Simulation summary

According to r2SCAN, ScTiIrO6 (space group P-31c, #163) has a volume of 11.2 Å³/atom. At the r2SCAN shifted to the HSE06 gap level, Na5CuO2(OH)2 (space group Pnma) shows a refractive index at long wavelengths of 1.63, an electronic permittivity of 2.66, a refractive index at 589 nm of 1.67, a birefringence at long wavelengths of 0.006, a birefringence at 589 nm of 0.015 and a Abbe number of 21. According to r2SCAN, Au5In2Ga (space group P1) has an electrons per atom (filled shells, Au 5d) of 9.7, a band centre from the Fermi level (filled shells, Au 5d) of -4.70 eV, an electrons per atom (filled shells, In 5s) of 1.3, a band centre from the Fermi level (filled shells, In 5s) of -5.43 eV, an electrons per atom (filled shells, In 5p) of 2.1 and a band centre from the Fermi level (filled shells, In 5p) of -4.05 eV. According to r2SCAN with spin–orbit coupling, LaCuZnP2 (space group P3m1, #156) has a valence spin splitting of 0.00 meV and a conduction spin splitting of 0.00 meV. According to r2SCAN, BaFeAm2S5 (space group I4/mcm, #140) has a volume of 22.9 Å³/atom. According to r2SCAN, CaPtP (space group P-6m2, #187) has an energy of formation of -1.26 eV/atom. At the r2SCAN+rVV10 level, La6ScSe8 (space group Fm-3m) (remark: metallic, and in good metals electrons carry most of the heat) shows a bulk over shear modulus of 1.99, a longitudinal sound speed of 4.42 km/s, a transverse sound speed of 2.43 km/s, a mean sound speed of 2.70 km/s, a Debye temperature of 262 K and a minimum lattice thermal conductivity of 0.54 W/(m K). At the r2SCAN level, YCuSi (space group P-6m2, #187) shows an elastic constant (C11) of 202 GPa, an elastic constant (C12) of 77.3 GPa, an elastic constant (C13) of 63.0 GPa, an elastic constant (C33) of 136 GPa and an elastic constant (C44) of 60.6 GPa. At the r2SCAN level, Rh4BiSb12 (space group Im-3) (remark: metallic, and in good metals electrons carry most of the heat) shows a bulk over shear modulus of 1.88, a longitudinal sound speed of 4.43 km/s, a transverse sound speed of 2.47 km/s, a mean sound speed of 2.75 km/s, a Debye temperature of 283 K and a minimum lattice thermal conductivity of 0.62 W/(m K). At the r2SCAN level, Ba2CaMoO6 (space group Fm-3m, #225) shows a bulk modulus of 123 GPa. According to r2SCAN, Na3Mg2NpO6 (space group C2/m, #12) has a net moment of 0.17 μB/atom. According to r2SCAN, LaHfCu (space group P4/nmm, #129) has an interband ε2 (0.5 eV) of 48, an interband ε2 (0.75 eV) of 48, an interband ε2 (1 eV) of 37, an interband ε2 (1.25 eV) of 30, an interband ε2 (1.5 eV) of 26 and an interband ε2 (2 eV) of 18.